DFT results

compound; space group; system; functional; remark; result
amorphous In-Ga oxide (In:Ga = 1:2); -; "Ga atom (neighbours O at 1.86, 1.88 and 1.94 Å; H at 1.54 Å; nearest metal Ga at 3.12 Å; 1.54 Å from the defect) at interstitial H (charge -1; as H on metal; nearest metals Ga at 1.5 Å, Ga at 2.5 Å, Ga at 3.0 Å, Ga at 3.1 Å and Ga at 3.3 Å)"; HSE06 ΔSCF on r2SCAN geometries; "not checked against measurements; a learned potential made the glass; usually not the lowest form at this charge; without the cell's charged background, about 0.2 eV higher per unit of positive charge"; Ga 2p core-level shift (CLS) from the mean Ga binding energy in the pristine film -0.35 eV
amorphous gallium-zinc oxide (5:1 Ga:Zn); -; "Ga atom (neighbours O at 1.78, 1.83, 1.87 and 1.91 Å; nearest metal Ga at 3.12 Å; 2.39 Å from the defect) at interstitial H (charge +1; as a hydroxyl; nearest metals Ga at 2.4 Å, Ga at 2.5 Å, Ga at 2.5 Å, Zn at 3.0 Å and Ga at 3.1 Å)"; HSE06 ΔSCF on r2SCAN geometries; "not checked against measurements; a learned potential made the glass; without the cell's charged background, about 0.2 eV higher per unit of positive charge"; Ga 2p core-level shift (CLS) from the mean Ga binding energy in the pristine film 0.36 eV
amorphous Ga-Zn oxide (Ga:Zn = 2:1); -; nearest metal to an H on metal at an O vacancy holding one H (charge +1); LAK ΔSCF on r2SCAN geometries; "not checked against measurements; a learned potential made the glass; without the cell's charged background, about 0.2 eV higher per unit of positive charge; some sites include a lasting rearrangement of the glass"; "average Ga 2p chemical shift at 23 gallium sites from the mean gallium binding energy in the defect-free film 0.07 eV; lowest Ga 2p binding energy shift among 23 Ga sites with respect to the Ga average in the defect-free film -0.97 eV; E_b(Ga 2p, highest of 23 Ga sites) − E_b(Ga 2p, defect-free film mean) 0.66 eV; chemical shift of the Ga 2p binding energy with respect to its average in the defect-free film, averaged over the 18 Ga atoms bound to 3 O and 1 H 0.14 eV; chemical shift of the Ga 2p binding energy with respect to its average in the defect-free film, averaged over the 5 Ga atoms bound to 4 O and 1 H -0.17 eV"
amorphous Ga2O3 (a-Ga2O3); -; "Ga atom (neighbours O at 1.83, 1.84 and 1.92 Å; H at 1.60 Å; nearest metal Ga at 3.06 Å; 1.6 Å from the defect) at an O vacancy holding two H (charge +2; as one H on metal and a hydroxyl; the missing O was bonded to 3 Ga; nearest metals Ga at 1.9 Å, Ga at 2.3 Å, Ga at 2.5 Å, Ga at 2.7 Å and Ga at 2.9 Å)"; LAK ΔSCF on r2SCAN geometries; "not checked against measurements; a learned potential made the glass; without the cell's charged background, about 0.2 eV higher per unit of positive charge"; Ga 2p core-level shift (CLS) from the mean Ga binding energy in the pristine film -0.35 eV
amorphous InGaZnO4 quenched at 3 K/ps; -; "metal with a share of the trapped electrons at interstitial H (charge -1; with two electrons trapped on metals)"; r2SCAN ΔSCF; "not checked against measurements; a learned potential made the glass; without the cell's charged background, about 0.2 eV higher per unit of positive charge; some sites may ionize in a larger cell; most sites include a lasting rearrangement of the glass; most sites are probably less stable than at charge +1"; "average Ga 2p chemical shift at 11 gallium sites from the mean gallium binding energy in the defect-free film -0.45 eV; lowest Ga 2p binding energy shift among 11 Ga sites with respect to the Ga average in the defect-free film -1.09 eV; E_b(Ga 2p, highest of 11 Ga sites) − E_b(Ga 2p, defect-free film mean) -0.07 eV; average Zn 2p chemical shift at 6 zinc sites from the mean zinc binding energy in the defect-free film -0.03 eV; lowest Zn 2p binding energy shift among 6 Zn sites with respect to the Zn average in the defect-free film -0.20 eV; E_b(Zn 2p, highest of 6 Zn sites) − E_b(Zn 2p, defect-free film mean) 0.12 eV"
amorphous phase of In-Ga-Zn-O with 1:2:1 cation stoichiometry; -; "Ga atom (neighbours O at 1.81, 1.87, 1.87 and 1.93 Å; nearest metal Zn at 2.99 Å), pristine, quenched model 7"; LAK ΔSCF on r2SCAN geometries; "not checked against measurements; a learned potential made the glass"; Ga 2p core-level shift (CLS) from the mean Ga binding energy in the pristine film 0.22 eV
amorphous indium-gallium oxide (1:1 In:Ga); -; metal atom (of those within 4 Å) whose 1s level changes most at interstitial H (charge +1); r2SCAN ΔSCF; "not checked against measurements; a learned potential made the glass; without the cell's charged background, about 0.2 eV higher per unit of positive charge; some sites include a lasting rearrangement of the glass"; "average Ga 2p chemical shift at 13 gallium sites from the mean gallium binding energy in the defect-free film 0.30 eV; lowest Ga 2p binding energy shift among 13 Ga sites with respect to the Ga average in the defect-free film -0.19 eV; E_b(Ga 2p, highest of 13 Ga sites) − E_b(Ga 2p, defect-free film mean) 0.72 eV; Ga 2p core-level shift (CLS) averaged over the 8 sites with 4 O as bonded neighbours and referenced to the mean Ga binding energy in the defect-free film 0.42 eV; Ga 2p core-level shift (CLS) averaged over the 5 sites with 5 O as bonded neighbours and referenced to the mean Ga binding energy in the defect-free film 0.12 eV; average In 3d chemical shift at 19 indium sites from the mean indium binding energy in the defect-free film 0.30 eV"
zinc-blende GaAs; F-43m; As on Ga's site next to O on As's site, charge -1, atom: Ga with 1 O at 1.89 Å and 3 As at 2.44 to 2.56 Å, 1.9 Å from the defect; r2SCAN ΔSCF; "such values missed their lab check, which had only other elements; one k-point can split like atoms by about 0.3 eV; it probably gave Ga-O's shift in GaAs the wrong sign"; Ga 2p core-level binding energy shift from the defect-free crystal -0.15 eV
amorphous gallium-zinc oxide (1:1 Ga:Zn); -; "Ga atom (neighbours O at 1.84, 1.90 and 1.90 Å; H at 1.59 Å; nearest metal Ga at 2.95 Å; 1.59 Å from the defect) at an O vacancy holding one H (charge +1; as H on metal; the missing O was bonded to 1 Ga and 3 Zn; nearest metals Ga at 1.9 Å, Zn at 2.1 Å, Zn at 2.7 Å, Ga at 2.8 Å and Zn at 3.1 Å)"; r2SCAN ΔSCF; "not checked against measurements; a learned potential made the glass; without the cell's charged background, about 0.2 eV higher per unit of positive charge"; Ga 2p core-level shift (CLS) from the mean Ga binding energy in the pristine film 0.56 eV
amorphous phase of In-Ga-Zn-O with 3:2:1 cation stoichiometry; -; "Ga atom (with a share of the trapped electrons; neighbours O at 1.86, 1.89 and 1.92 Å; nearest metal In at 2.62 Å; 2.09 Å from the defect) at an O vacancy holding one H (charge -1; as H on metal; the missing O was bonded to 2 In, 1 Ga and 1 Zn; nearest metals Ga at 2.1 Å, In at 2.1 Å, Zn at 2.5 Å, In at 2.5 Å and In at 3.6 Å)"; LAK ΔSCF on r2SCAN geometries; "not checked against measurements; a learned potential made the glass; metals trap two of the electrons, and in HSE06 such forms are almost never as stable as charge +1; includes a lasting rearrangement of the glass; without the cell's charged background, about 0.2 eV higher per unit of positive charge"; Ga 2p core-level shift (CLS) from the mean Ga binding energy in the pristine film -0.26 eV
Al0.25Ga0.75N grown pseudomorphically on GaN(0001); -; "Ga atom (bonded to 3 N at 1.93 to 1.94 Å; 2.0 Å from the defect's centre; 1.0 Å into the GaN from the interface at the Ga face (0001) of GaN) at an N vacancy (charge +1; 1.6 Å into the GaN from the interface at the Ga face (0001) of GaN) in a stack"; HSE06 ΔSCF; "atoms' shifts narrowly missed their lab check; one small model of the interface; the alloy is an ordered stand-in"; E_B(Ga 2p, with defect) − E_B(Ga 2p, same atom without defect) 0.61 eV
amorphous phase of In-Ga-Zn-O with 3:1:1 cation stoichiometry; -; "Ga atom (with a share of the trapped electrons; neighbours O at 1.91, 1.91 and 2.01 Å; nearest metal In at 2.86 Å; 1.44 Å from the defect) at an O vacancy with one H 2.9 Å away (charge -1; as H on metal; the missing O was bonded to 2 In, 1 Ga and 1 Zn; the metals nearest to the vacant site are Ga at 1.4 Å, In at 2.0 Å, In at 2.2 Å, Zn at 2.4 Å and Ga at 3.2 Å)"; HSE06 ΔSCF on r2SCAN geometries; "not checked against measurements; a learned potential made the glass; the structure isn't a minimum in HSE06; it may ionize in a larger cell; metals trap two of the electrons, and in HSE06 such forms are almost never as stable as charge +1; without the cell's charged background, about 0.2 eV higher per unit of positive charge"; Ga 2p core-level shift (CLS) from the mean Ga binding energy in the pristine film -0.58 eV